compound & system & functional & Cl 3p share of the extra electron's orbital in the relaxed anion [%] & Te 5p share of the extra electron's orbital in the relaxed anion [%] & Te 5s share of the extra electron's orbital in the relaxed anion [%] & root-mean-square radius of the extra electron's orbital in the relaxed anion [Å] \\
\hline
gaseous TeCl4 & name: tellurium tetrachloride & ωB97M-V//ωB97X-D3(BJ) & 47 & 45 & 5 & 2.2 \\